With DFT-r2SCAN, we obtain for BiSbTl2 (space group P-4m2) a c13 of 28.19 GPa, a c33 of 44.34 GPa, a c44 of 17.18 GPa, a Poisson's ratio (Voigt–Reuss–Hill average) of 0.332, a longitudinal sound velocity vl (polycrystalline) of 2.530 km/s and a S-wave velocity of the polycrystalline material of 1.268 km/s. Calculations on Cu3AgIn5 (space group I-4m2) (+4.5% shear strain between [001] and [100]) with DFT-r2SCAN yield an average distance from each atom to its closest neighbor of 2.660 Å, a shortest Ag–neighbor distance in the first coordination shell of 2.658 Å and a longest center-to-vertex distance in the Ag coordination polyhedron of 3.212 Å. With DFT (LDA), we obtain for Ni5Pd2Pt2 (space group C2/m) a calculated Eg of 0.0 eV. Calculations on Ni3Ir (space group Immm) with DFT-r2SCAN yield an average volume per atom of 12 A^3/atom. With rev-vdW-DF2, we obtain for InGaCl6 (space group C2) (remark: without LO-TO splitting) an ω_max(Γ) of 288 cm^-1. Calculations on AlGaHf2Rh2 (space group P-6m2) with optPBE-vdW yield an electronic DOS in a window of about ±0.2 eV centered on the Fermi energy of 0.714 states/eV per atom. With PBEsol+DMFT, we obtain for Ru3Ti2Y (space group P4/mmm) a highest long-lived on-site d-electron moment in the paramagnetic (PM) phase of 0.050 Bohr magnetons, a maximum equal-time d-shell moment of 1.546 Bohr magnetons and a quasiparticle mass renormalization of 1.103. Calculations on Na2S4TaV (space group P-6) with r2SCANh yield an energy at which optical absorption first reaches 10 per micrometre of 1.716 eV, a R(589 nm) of 42.69 %, an index of refraction n for 589 nm light of 4.083, a k (589 nm) of 1.631, an index of refraction n for 193 nm light of 2.211 and a k (193 nm) of 1.628. With DFT-HSE06, we obtain for MgGa2O4 (space group Pnma) (+2.25% shear strain between [100] and [010]) a calculated Eg of 4.8 eV. With DFT-PBEsol, we obtain for As2CaCePd2 (space group Pmma) a lattice parameter a of 7.629 Å, a lattice constant b of 4.304 Å, a length of lattice vector c of 7.405 Å, a D_calc of 7.415 g/cm^3, an average distance from each atom to its closest neighbor of 2.680 Å and a shortest Pd–neighbor distance in the first coordination shell of 2.458 Å. With DFT-r2SCAN, we obtain for CGe3Si8 (space group P3m1) an E_form of 0.2 eV per atom. Calculations on Co7W (space group Fm-3m) ((001) biaxial strain, ε = +2%) with DFT-PBEsol yield a strain-induced change in total energy of 6.564 meV per atom and an average in-plane normal stress (+ tensile, − compressive) of 5.090 GPa. With SevenNet-l3i5 (machine-learned potential), we obtain for BrF3Tl4 (space group Pmmm) an average volume per atom of 27 A^3/atom. Calculations on Ce2S2Te (space group P-3m1) (on the lattice of Lu2S2Te) with PET-OMat-S (machine-learned potential) yield a bulk elastic modulus of 69 GPa. With DFT-PBEsol, we obtain for P3Ta2 (space group C2/m) an average volume per atom of 17 A^3/atom. Calculations on CuInSbTe4 (space group Imma) with LDA+U yield an electronic DOS in a window of about ±0.4 eV centered on the Fermi energy of 0.587 states/eV per atom. With PBEsol+D3, we obtain for CdCl6Sn (space group P312) an E_form of -1.1 eV per atom. With DFT (LDA), we obtain for CoIn6 (space group P4/mmm) an electronic DOS in a window of about ±0.2 eV centered on the Fermi energy of 0.635 states/eV per atom. With DFT-HSE06, we obtain for InSb (space group Cmcm) ((010) plane strained biaxially by +1%, remaining dimensions unchanged) an electronic DOS in a window of about ±0.4 eV centered on the Fermi energy of 0.334 states/eV per atom. With PBEsol+DMFT, we obtain for CrAg2 (space group I4/mmm) a highest long-lived on-site d-electron moment in the paramagnetic (PM) phase of 4.497 Bohr magnetons and a maximum equal-time d-shell moment of 4.558 Bohr magnetons. With PET-MAD-S 1.6 (machine-learned potential), we obtain for Zr2Sn (space group I4/mmm) (remark: without LO-TO splitting) an ω_max(Γ) of 230 cm^-1. Calculations on Al4Ni3Ru2W (space group P4mm) with SevenNet-0 (machine-learned potential) (remark: without LO-TO splitting) yield an ω_max(Γ) of 348 cm^-1. With DFT-PBEsol, we obtain for CSc2 (space group P-3m1) (at a pressure of 4 GPa) a R(589 nm) of 36.87 %, an index of refraction n for 589 nm light of 2.515, a k (589 nm) of 1.892, an index of refraction n for 193 nm light of 1.822 and a k (193 nm) of 1.778. With DFT-r2SCAN, we obtain for BeNa2P2Pb (space group P3m1) a c13 of 11.03 GPa, a c33 of 52.11 GPa, a c44 of 5.04 GPa and a Poisson's ratio (Voigt–Reuss–Hill average) of 0.293.